According to SevenNet-l3i5 (machine-learned potential), Zn4Pt3 (space group R-3m) has a lowest q = 0 optical phonon frequency ν_opt (minus sign if imaginary) of 48.85 1/cm.

According to PET-OMat-S+D3(BJ) (machine-learned potential), ScLiSeTe (space group R3m) has a lowest q = 0 optical phonon frequency ν_opt (minus sign if imaginary) of 46.68 1/cm.

At the MACE-MPA-0 (machine-learned potential) level, CuGeO3 (space group R3c) shows a lowest q = 0 optical phonon frequency ν_opt (minus sign if imaginary) of 108.0 1/cm.

At the PET-MAD-S 1.6 (machine-learned potential) level, PbHgAg2S2Te2 (space group C2) shows a lowest q = 0 optical phonon frequency ν_opt (minus sign if imaginary) of 16.69 1/cm.

At the DFT-PBEsol level, Pb6S2SeTe3 (space group Pmmm) shows a lowest q = 0 optical phonon frequency ν_opt (minus sign if imaginary) of -65.81 1/cm.

At the DFT-HSE06 level, Zr2Au2C (space group R-3m) shows a lowest q = 0 optical phonon frequency ν_opt (minus sign if imaginary) of 63.94 1/cm.

At the DFT-PBEsol level, CuTlSe (space group P6_3/mmc) shows a lowest q = 0 optical phonon frequency ν_opt (minus sign if imaginary) of 33.09 1/cm, a reflectance at 589 nm of 46.83 %, a refractive index at a wavelength of 589 nm of 4.826, an absorption index k at 589 nm of 1.538, a refractive index at a wavelength of 193 nm of 1.285 and an absorption index k at 193 nm of 1.971.

At the PET-OMat-S (machine-learned potential) level, Pd2La3Ge2 (space group Immm) shows a lowest q = 0 optical phonon frequency ν_opt (minus sign if imaginary) of 28.14 1/cm.